DFT results

HfZr3Au6In6 in I-42m
functional: optB88-vdW
N(E) within ~0.4 eV of E_F: 0.660 states/eV per atom

Al1 C1 Nb1 W1 in P6̄m2, B replacing C, 1 in 8
functional: PBE
N(E) within ~0.4 eV of E_F: 0.433 states/eV per atom

C2 Ta1 V1 in P6̄
functional: PBE
N(E) within ~0.4 eV of E_F: 0.500 states/eV per atom

C1 Hf1 N3 Zr3 in R3m, neutral Hf vacancy, 32-atom cell
functional: PBEsol
N(E) within ~0.4 eV of E_F: 0.234 states/eV per atom

Si4 Ta1 Ti3 in Pmmm, As replacing Si (site 2 of 2), 25% As
functional: SCAN
N(E) within ~0.4 eV of E_F: 0.498 states/eV per atom

fcc elemental ruthenium, substitutional Rh dopant, 1 in 27
functional: LAK
N(E) within ~0.4 eV of E_F: 1.086 states/eV per atom

Hf2Ti5N7 in P-1, neutral N vacancy (site 4 of 4), 28-atom cell
functional: r²SCAN
N(E) within ~0.4 eV of E_F: 0.411 states/eV per atom

Ti3 Zr2 in Cm
functional: r²SCAN+rVV10
N(E) within ~0.4 eV of E_F: 1.093 states/eV per atom

B2 MgSc in Pm3̄m
functional: PBEsol
N(E) within ~0.4 eV of E_F: 1.114 states/eV per atom

H4 Hf1 Zr1 in Imma
functional: r²SCAN+D3(BJ)
N(E) within ~0.4 eV of E_F: 0.199 states/eV per atom

hcp osmium, under +1.5% of biaxial strain in the (0001) plane
functional: PBEsol
N(E) within ~0.4 eV of E_F: 0.581 states/eV per atom

Li1 Zn3 in P6₃/mmc
functional: r²SCAN
N(E) within ~0.4 eV of E_F: 0.230 states/eV per atom

Cu3 Mg2 Zn1 in R3̄m, neutral Cu vacancy, 24-atom cell
functional: PBE
remark: doubtful: the average over energy may be far from the value at the Fermi level itself, and can even change the other way
N(E) within ~0.4 eV of E_F: 0.383 states/eV per atom

Ba2 O6 Ta1 Ti1 in P4/mmm, neutral O vacancy (next to 1 Ta and 1 Ti), 30-atom cell
functional: BLYP
N(E) within ~0.4 eV of E_F: 0.297 states/eV per atom

6R-calcium disilicide in R3̄m
functional: SCAN
N(E) within ~0.4 eV of E_F: 0.148 states/eV per atom

C2 Ge1 Si2 Sn1 in P3m1, neutral Si on the Sn site (site 2 of 2), 36-atom cell
functional: r²SCAN+SOC
N(E) within ~0.4 eV of E_F: 0.101 states/eV per atom

Fe2 Ni3 in R3̄m
functional: PBEsol
N(E) within ~0.4 eV of E_F: 1.253 states/eV per atom
spin polarization near the Fermi level: -49.36 %
largest single-site spin moment (m_max): 2.524 μ_B

Co1 Cu2 Ni1 in Cm, Pt replacing Ni (next to 4 Co, 6 Cu and 2 Ni), 16.7% Pt
functional: AM05
N(E) within ~0.4 eV of E_F: 1.026 states/eV per atom
spin polarization near the Fermi level: -62.13 %
cell spin magnetic moment: 12.26 μ_B
largest single-site spin moment (m_max): 1.704 μ_B

Ir2 O8 Ti1 W1 in Immm
functional: PBE
N(E) within ~0.4 eV of E_F: 0.341 states/eV per atom

BaSrPb6 in Fm-3m
functional: PBE+D3(BJ)
N(E) within ~0.4 eV of E_F: 0.423 states/eV per atom
G_VRH: 22.63 GPa
modulus of elasticity (Hill average): 56.49 GPa
Γ-point frequency of the computational cell's topmost phonon branch: 125.0 cm^-1
Poisson's ratio (Hill): 0.248
polycrystalline P-wave velocity: 2.684 km/s

Au1 Li2 P1 in P6₃/mmc, Cd replacing Li, 1 in 16
functional: WC
N(E) within ~0.4 eV of E_F: 0.127 states/eV per atom

F1 Fe1 O3 Sr2 in P4/nmm, N replacing O (next to 1 Fe), 8.33% N
functional: PBE
remark: doubtful
N(E) within ~0.4 eV of E_F: 0.290 states/eV per atom
spin polarization near the Fermi level: -57.40 %

C3 Ge1 Si4 in Amm2, B replacing C (site 1 of 2), 8.33% B
functional: PBE
N(E) within ~0.4 eV of E_F: 0.092 states/eV per atom

cubic dimagnesium stannide, Bi replacing Sn, 1 in 8
functional: LDA
N(E) within ~0.4 eV of E_F: 0.139 states/eV per atom